Simulation summary

ErSF (space group Pnma); DFT (PBE); enthalpy of formation -3.00 eV per atom
BiLa2LiO6 (space group #14); r2SCAN meta-GGA; mass of O2 liberated in step 1 per unit mass of starting material 1.4 %